- CCHN(ads) on NiAl(110) with Al/Ni termination: optB88-vdW//rev-vdW-DF2 (remark: the same calculation in rev-vdW-DF2 missed its lab check) formation energy taking CH4(g), NH3(g) and H2(g) as reference states 3.53 eV
- H_i in a-In-Ga-Zn-O (In:Ga:Zn = 4:2:3), sample #4, 168 atoms: DFT (r2SCAN) (remark: a learned potential made the glass; not checked against measurements; the RPA puts such levels lower in energy) charge transition level ε(+1/-1) below the CBM using the lowest-energy site of each charge state (-1 state restricted to the hydride) -1.17 eV, E_CBM − ε(+1/-1), each charge state in its own ground-state site -1.03 eV
- amorphous SiO2, reaction Si-O + H2O → Si-OH + H-O of one molecule with one Si-O bond, at one 1.65 Å bond picked for a low product, with the attacked Si bonded to 4 O, and the leaving O to 2 Si at an angle of 157° to the bond, in the product: r²SCAN+rVV10 (remark: a learned potential made the glass) leaving-group distance d(Si–O_lg) at the attacked Si 2.98 angstrom, Si–O_mol distance at the attacked Si 1.64 angstrom, r(O_mol···H_transferred) 1.67 angstrom, distance d(O–H) between the leaving and transferred atoms 0.98 angstrom
- alpha-GeTe (R3m, no. 160), Na in an interstitial position (Na_i): r²SCAN+rVV10 (remark: this charge state isn't settled) nearest-neighbour Na–Te distance, charge state -1 2.79 angstrom
- the gas-phase ion-pair formation e⁻ + EtSH → C2H5⁺ + SH⁻ + e⁻, parent molecule: ethanethiol: PBE0-D3(BJ)//ωB97X-D3(BJ) (remark: not checked against measurements) minimum energy thermochemically required for the reaction at 0 K 9.03 eV
- Ru(0001), with a quarter layer of O in hcp hollows (2×2), Pt atom (bonded to 5 C, and to O of the surface) of intact adsorbed Pt(MeCp)Me3, coverage 0.99 per nm²: r²SCAN ΔSCF on r²SCAN+rVV10 geometries (remark: not checked against measurements; partly dissociated, with a bond stretched by over 18%; less sure for a transition metal in a compound) core-level Pt 4f7/2 binding-energy shift (relative to Pt bonded to 8 C in gaseous Pt(MeCp)Me3, after adding the adsorbate-free surface's work function) -0.69 eV, initial-state part of the Pt 4f7/2 shift (relative to Pt bonded to 8 C in gaseous Pt(MeCp)Me3, after adding the adsorbate-free surface's work function) 1.70 eV, final-state (screening) part of the Pt 4f7/2 shift (relative to Pt bonded to 8 C in gaseous Pt(MeCp)Me3, after adding the adsorbate-free surface's work function) -2.39 eV
- Mo (Im-3m), free-standing 3 nm thick (111) film, 33 atomic layers: PBEsol on rescaled r²SCAN geometries DOS at E_F 0.693 states/(eV atom)
- gaseous MoFCl2, name: dichlorofluoromolybdenum: r²SCAN-D4//ωB97X-D3(BJ) (remark: not checked against measurements) vertical IE 9.11 eV, adiabatic ionization energy (AIE) 8.88 eV, vertical electron affinity 1.22 eV, EA (adiabatic) 1.99 eV, anion VDE 2.76 eV
- amorphous sp²-bonded BN, reaction B-N + NH3 → B-NH2 + H-N of one molecule with one B-N bond, mean over 3 typical bonds: r²SCAN on r²SCAN+rVV10 geometries (remark: barely checked against measurements; the glass is a bond-switching model; probably about 0.2 eV too low, to judge by coupled cluster on molecules; at some sites the attacked bond doesn't fully break) reaction barrier measured from the free molecule and the empty glass 2.08 eV
- fcc Cu(111) / bcc Mo(110) junction, min. energy of 3 small samples, bottom → top, 10:8 in-plane cells, strain ε_max = 0.9%, twist θ = 6° between close-packed rows, ~25 at.% randomly swapped between the two interface planes: DFT (r2SCAN) (remark: this method missed its lab check; the mixing is imposed, and needn't be stable) W_adh for Cu (bottom)/Mo (top), incl. unmixing energy 3.02 J/m2
- gas-phase dissociative ionization e⁻ + HfCp2Me2 → HfCp2Me + CH3⁺ + 2 e⁻: PBE0-D3(BJ)//ωB97X-D3(BJ) (remark: not checked against measurements) minimum energy thermochemically required for the reaction at 0 K 12.79 eV
- the reaction SiHCl* → SiCl* + H* on Si-terminated ZrSi2(021) (axes c < a < b): optB88-vdW//rev-vdW-DF2 (remark: the same calculation in rev-vdW-DF2 missed its lab check; the barrier may be too low, as DFT didn't follow the whole path) activation barrier relative to the adsorbed reactant 0.25 eV
- I in place of one N atom 4.8 Å below the N-terminated ε-TaN(10-11) surface: BEEF-vdW on rescaled rev-vdW-DF2 geometries (remark: the same calculation in rev-vdW-DF2 missed its lab check on pure metals) substitution energy (I taken from gaseous HI minus ½ H2, N returned to gaseous NH3 minus 3/2 H2) 10.51 eV
- monoclinic Ni3Sn4 (C2/m, no. 12), crystal structure from r²SCAN, cell edges b, c, a in order of increasing length: LAK mean Fermi velocity v_F 6.93 ×10⁵ m/s
- gas-phase dissociation Ge(tBu)Cl3 → Ge(tBu)Cl2 + Cl: r²SCAN-D4//ωB97X-D3(BJ) (remark: not checked against measurements) bond dissociation energy at 0 K 3.92 eV
- monoclinic HfO2 (P21/c), Si on Hf's site next to interstitial H, charge -1, C1 symmetry, local vibrational mode: the 5th highest of 6, a bend or wag of H across its bond to Si: DFT (r2SCAN) (remark: its lab check passed, but had no case like this) ²⁸Si→³⁰Si isotope shift of the harmonic frequency for the defect's Si atom -3.2 cm⁻¹, change in harmonic vibrational frequency on ¹⁸O labelling of one ¹⁶O lying 1.63 Å from the Si of the defect -21.4 cm⁻¹
- InGaZnO4 (amorphous, low density, 5.53 g/cm³), O atom (bonded to 3 Ga; 2.45 Å from the defect) at an O vacancy (charge +2; the missing O was bonded to 3 Ga and 1 Zn; nearest metals Ga at 2.1 Å, Zn at 2.3 Å, Ga at 2.4 Å, Ga at 2.4 Å and Ga at 3.1 Å): LAK on r²SCAN geometries (remark: such values missed their lab check; a learned potential made the glass) ¹⁷O QCC (C_Q) 5.23 MHz
- amorphous In-Ga-Zn oxide (In:Ga:Zn = 2:3:1), O atom (bonded to 1 In, 1 Ga and 1 Zn at 1.80 to 2.16 Å), defect-free, quenched sample 1: HSE06 on r²SCAN geometries (remark: such values missed their lab check; a learned potential made the glass) ¹⁷O QCC (C_Q) 4.27 MHz
- extra N atom at an interstitial site in a stack of monoclinic HfO2(010) between W(110) electrodes, interface 1, 1.3 Å from the electrode's surface plane, 9.4×10¹³ /cm²: DFT (r2SCAN) (remark: one site in one model; only its sign was checked against measurements) ΔSBH for electrons (positive = increase in effective work function) 0.10 eV
- bare Co(0001), band of the symmetric C-H stretch of CH2 bonded to C and S (one mode per cell) at the reacting site after the step EtSH → SEt* + H* (EtSH dissociates at a bond to H), 0.8 nm² cell: DFT (PBEsol) (remark: such values missed their lab check in r2SCAN+rVV10; the product may have lower forms) harmonic wavenumber 2975 cm⁻¹
- chlorine-terminated silicon (100) in the 2×1 reconstruction (one Cl at each end of every dimer), one impact of a neutral 5 eV Cl atom, incident along the normal, aimed at a point 0.1 Å from the highest Si atom, on a line that passes 0.75 Å from Cl 1.9 Å above the top and 0.10 Å from Si at the top, slab at 0 K, at the moment of the greatest force on the projectile: r²SCAN molecular dynamics (remark: one trajectory, not a mean) force F exerted on the projectile 8.7 eV/Å, separation between the projectile and its nearest Cl neighbour 1.85 angstrom, depth of the incident particle beneath the highest host atom (negative when above) -3.44 angstrom, kinetic energy of the projectile 1.86 eV
- single gas-phase pair of neutral Ge and Zr atoms, lowest unrestricted SCF solution located: scalar-relativistic Hartree-Fock (remark: unlike r2SCAN's) N_α − N_β at R = 0.35 Å 2, N_α − N_β at R = 2.2 Å 4
- post-reaction complex for the gas-phase ligand metathesis RuF5 + AlH(CH3)2 → RuHF4 + Al(CH3)2F, quartet PES: ωB97X-V separation of the aluminum and fluorine atoms between which the reaction forms a bond 1.66 angstrom, Mayer bond order of the Al–F bond formed in the reaction 1.09
- a shorted capacitor of tetragonal (P4mm) BaTiO3 (001) between Ag(001) electrodes, 16 cation planes thick, ending in TiO2 below and BaO above, fcc Ag strained to fit the film, abrupt single-domain model, polarized toward the top interface, reached by spontaneous reversal from the opposite polarity, planes counted from the interface that the polarization points away from: r²SCAN+rVV10 (remark: not checked against measurements) DOS(E_F) of cation plane 7 0.059 per eV per cation, DOS(E_F) of cation plane 8 0.00075 per eV per cation, DOS(E_F) of cation plane 9 0.055 per eV per cation, DOS(E_F) of cation plane 10 0.00072 per eV per cation, DOS(E_F) of cation plane 11 0.055 per eV per cation, DOS(E_F) of cation plane 12 0.00075 per eV per cation
- H2O⁺ + InH3 + 2e⁻ fragmentation channel of gas-phase InH3(OH2) under electron impact: PBE0-D3(BJ)//ωB97X-D3(BJ) (remark: not checked against measurements) minimum energy thermochemically required for the reaction at 0 K 12.81 eV
- (B, H) co-doped rutile TiO2 (1 Ti-site B and 1 interstitial H in 8 f.u.), stress-free P1 cell, most stable atomic arrangement found, axes from the ideal rutile unit cell (a ≤ b): r²SCAN+rVV10 (remark: not checked against measurements; the cell is polar, so this may be a frozen ferroelectric's response; undoped rutile TiO2 comes out much too soft; includes local shifts around the defects) ionic dipole moment per unit volume from formal charges 32.5 μC/cm2
- amorphous Si3N4 with 4.3 NH2 and 4.3 NH per nm², tris(cyclopentadienyl)lanthanum adsorbed, 1.16 nm² cell: transition-state theory on optB88-vdW//r²SCAN+rVV10 (remark: not checked against measurements; one patch of a glass that a learned potential made; the slab has a lower form) Arrhenius activation energy E_a,des for desorption of the intact molecule, T = 250 °C 1.62 eV, log10 k_des (k_des in s⁻¹) for desorption of the intact molecule at 150 °C -0.6, log10 k_des (k_des in s⁻¹) for desorption of the intact molecule at 250 °C 3.2, log10 k_des (k_des in s⁻¹) for desorption of the intact molecule at 350 °C 5.7, log10 k_des (k_des in s⁻¹) for desorption of the intact molecule at 450 °C 7.4
- diamond-cubic Ge (Fd-3m), C on Ge's site next to a vacancy of Ge, net spin 1 μB at charge -1 and 2 μB at charge -2: DD-r²SCAN (remark: the spin is unsure; other motions may carry the capture; depends on the cell's size; such barriers missed their lab check, and real ones can be far lower) hole capture barrier from Marcus theory (initial charge state -2) 0.55 eV
- single gas-phase pair of neutral Ge and Y atoms, lowest state found, E(AB) − E(A) − E(B): scalar-relativistic ωB97M-V (remark: not checked against measurements) interaction energy at a separation of 2.2 Å -0.752 eV
- one carbon atom per cell adsorbed on CsCl-type IrAl(110), A = 101 Å² per surface cell: DFT (r2SCAN) (remark: not checked against measurements; a wider cell would probably scatter more) share of surface-reflected electrons that conserve k∥ 0.90, interband reflection fraction for electrons 0.07
- free-standing TiO2 in the rutile structure (P42/mnm, (110) slab, thickness = 4 cation layers), 2 by 1 cell, each surface having taken up 4 H2O for every 38 Å²: LDA on r²SCAN+rVV10 geometries (remark: the same calculation in r2SCAN+rVV10 missed its lab check) surface energy (mean of both faces, relative to the crystal and free H2O at 0 K) -1.23 J/m2, total-energy change on adsorption per H2O added to the pristine slab (negative if stabilizing) -1.192 eV
- α-Al2O3 (R-3c, no. 167), O vacancy (V_O), charge -1, spin 1/2, about C1 symmetry, nucleus: O with 4 Al at 1.84 to 1.95 Å, 3.15 Å from the atom with the most spin: r²SCAN on HSE06 geometries (remark: this charge is never the stable one) e²qQ/h for ¹⁷O 1.69 MHz, ∫(ρ↑ − ρ↓) dV over the atom's Voronoi cell 0.023 electrons